First-principles data

compound  system  theory  remark  result
amorphous SiO2 with 4.1 OH/nm²  reaction O-H* + Hf(NMe2)4 → O-Hf(NMe2)3* + HNMe2 (Hf(NMe2)4 = tetrakis(dimethylamido)hafnium) at a full inhibitor layer of trimethoxy(phenyl)silane (bound by SiPh(OMe)3 + H* → SiC8H11O2* + CH4O; 2.1 per nm²), in-plane cell area 1.45 nm², pressure of the gas 10 Pa  transition-state theory on rev-vdW-DF2//r2SCAN+rVV10  not checked against measurements; one patch of a glass that a learned potential made; the slab has a lower form; the top may be a constrained point on the way into the layer; with estimated vibrations  log10 of the net rate per site in s⁻¹ at 150 °C, for this reaction in the absence of competing ones -8.8; log10 of the net rate per site in s⁻¹ at 250 °C, for this reaction in the absence of competing ones -8.5; log10 of the net rate per site in s⁻¹ at 350 °C, for this reaction in the absence of competing ones -8.2
amorphous Si3N4 with 4.3 NH2 and 4.3 NH per 100 Å² of surface  reaction N-H* + Ru(tmm)(CO)3 → N-Ru(CO)3(tmm·H)* (Ru(tmm)(CO)3 = tricarbonyl(trimethylenemethane)ruthenium) at a full inhibitor layer of methanesulfonic acid (bound by MeSO3H + NH2* → CH3SO3* + NH3; 3.4 per nm²), in-plane cell area 1.16 nm², pressure of the gas 10 Pa  transition-state theory on optB88-vdW//r2SCAN+rVV10  not checked against measurements; a higher saddle may lie on the way; from a constrained structure, not a true saddle; its edge-sharing tetrahedra may be unusually reactive; one patch of a glass that a learned potential made; the product can fall back, so it assumes a further step that takes 1 s; the slab has a lower form; the true top may be higher; with estimated vibrations  log10 of the net rate per site in s⁻¹ at 150 °C, for this reaction in the absence of competing ones -26.6; log10 of the net rate per site in s⁻¹ at 250 °C, for this reaction in the absence of competing ones -21.6; log10 of the net rate per site in s⁻¹ at 350 °C, for this reaction in the absence of competing ones -19.4
clean tungsten (110) surface  reaction HfCp(NMe2)3 → C11H22HfN3* + H* (by C-H scission; HfCp(NMe2)3 = (cyclopentadienyl)tris(dimethylamido)hafnium) at a full inhibitor layer of 2,2,6,6-tetramethyl-3,5-heptanedione (enol) (bound by Hthd → C11H19O2* + ½ H2; 1.3 per nm²), in-plane cell area 1.48 nm², pressure of the gas 10 Pa  transition-state theory on r2SCAN+rVV10  not checked against measurements; a product has no bond to the surface, and might desorb; assumes that the H is carried off; with estimated vibrations  log10 of the net rate per site in s⁻¹ at 150 °C, for this reaction in the absence of competing ones -9.6; log10 of the net rate per site in s⁻¹ at 250 °C, for this reaction in the absence of competing ones -9.2; log10 of the net rate per site in s⁻¹ at 350 °C, for this reaction in the absence of competing ones -8.8
amorphous HfO2 with 6.7 OH/nm²  reaction O-H* + Hf(MeCp)2Me(OMe) → O-Hf(MeCp)2Me* + MeOH (Hf(MeCp)2Me(OMe) = methoxo(methyl)bis(methylcyclopentadienyl)hafnium) at a full inhibitor layer of butanethiol (bound by BuSH + OH* → C4H9S* + H2O; 3.3 per nm²), less one molecule per cell,, in-plane cell area 1.19 nm², pressure of the gas 10 Pa  transition-state theory on HSE06-D3(BJ)//r2SCAN+rVV10  not checked against measurements; one patch of a glass that a learned potential made; with estimated vibrations  log10 of the net rate per site in s⁻¹ at 150 °C, for this reaction in the absence of competing ones 1.5; log10 of the net rate per site in s⁻¹ at 250 °C, for this reaction in the absence of competing ones 0.4; log10 of the net rate per site in s⁻¹ at 350 °C, for this reaction in the absence of competing ones -0.3
clean copper (111) surface  reaction Hf(MeCp)2Me(OMe) → C14H19HfO* + H* (by C-H scission; Hf(MeCp)2Me(OMe) = methoxo(methyl)bis(methylcyclopentadienyl)hafnium), in-plane cell area 1.48 nm², pressure of the gas 10 Pa  transition-state theory on optB88-vdW//r2SCAN+rVV10  r2SCAN+rVV10 missed its lab check on sticking probabilities; assumes that the H is carried off  log10 of the net rate per site in s⁻¹ at 150 °C, for this reaction in the absence of competing ones -6.1; log10 of the net rate per site in s⁻¹ at 250 °C, for this reaction in the absence of competing ones -5.6; log10 of the net rate per site in s⁻¹ at 350 °C, for this reaction in the absence of competing ones -5.2; log10 of the net rate per site in s⁻¹ at 450 °C, for this reaction in the absence of competing ones -4.9
bare Ru(0001)  reaction [C4H10O3P]H* + MoCl5 → [C4H10O3P]MoCl4* + HCl at a full inhibitor layer of butylphosphonic acid (bound by BuPO3H2 → PC4H10O3* + ½ H2; 5.7 per nm²), 1.57 nm² cell, gas at 10 Pa  transition-state theory on optB88-vdW//r2SCAN+rVV10  not checked against measurements; each molecule is taken to wait as the bound ion; from a constrained structure, not a true saddle; the adsorbed precursor is ionized, so this holds only at about one per cell; the final products' energy is unknown; the reference layer relaxed to a lower form; with estimated vibrations  log10 of the net rate per site in s⁻¹ at 250 °C, for this reaction in the absence of competing ones -30.5; log10 of the net rate per site in s⁻¹ at 400 °C, for this reaction in the absence of competing ones -21.7; log10 of the net rate per site in s⁻¹ at 550 °C, for this reaction in the absence of competing ones -17.8
amorphous Al2O3 with 7.2 OH per nm²  reaction C3H9OSi* + H* → C3H10OSi at a full inhibitor layer of chlorotrimethylsilane (bound by SiMe3Cl + H* → SiC3H9* + HCl; 2.7 per nm²), 1.11 nm² cell  transition-state theory on HSE06-D3(BJ)//r2SCAN+rVV10  r2SCAN+rVV10 missed its lab check on layers' densities and losses; one patch of a glass that a learned potential made; the slab has a lower form  log10 of the net rate per site in s⁻¹ at 150 °C, for this reaction in the absence of competing ones 2.5; log10 of the net rate per site in s⁻¹ at 250 °C, for this reaction in the absence of competing ones 5.7; log10 of the net rate per site in s⁻¹ at 350 °C, for this reaction in the absence of competing ones 7.8; log10 of the net rate per site in s⁻¹ at 450 °C, for this reaction in the absence of competing ones 9.2
bare TiN(100) surface  reaction Mo(NtBu)2(NMe2)2 → Mo(NtBu)2(NMe2)* + NMe2* (Mo(NtBu)2(NMe2)2 = bis(tert-butylimido)bis(dimethylamido)molybdenum) at a full inhibitor layer of acetylacetone (enol) (bound by Hacac → C5H7O2* + ½ H2; 3.4 per nm²), less one molecule per cell,, in-plane cell area 1.78 nm², pressure of the gas 10 Pa  transition-state theory on rev-vdW-DF2//r2SCAN+rVV10  not checked against measurements; a product has no bond to the surface, and might desorb; an unconfirmed saddle; with estimated vibrations  log10 of the net rate per site in s⁻¹ at 150 °C, for this reaction in the absence of competing ones -30.6; log10 of the net rate per site in s⁻¹ at 250 °C, for this reaction in the absence of competing ones -26.1; log10 of the net rate per site in s⁻¹ at 350 °C, for this reaction in the absence of competing ones -23.1